First-principles data

When C_Si near the SiO2/4H-SiC polar-face interfaces (model 3) (SiC side of interface 2 between C-face 4H-SiC(000-1) and SiO2, depth 1.6 Å, site with bonds to 4 C) is calculated with DFT-HSE06 (remark: one site in one model; one charge is only metastable; includes a wider rearrangement of the stack; this method missed its lab check), the (0/-2) charge transition level above the VBM of 4H-SiC is 3.36 eV, the thermodynamic charge-transition level ε(0/-2) below the conduction-band minimum of 4H-SiC is -0.23 eV, the 0/-2 CTL referenced to the VBM of amorphous SiO2 is 6.02 eV and the trap depth below the conduction band of amorphous SiO2, 0/-2 transition is 1.45 eV.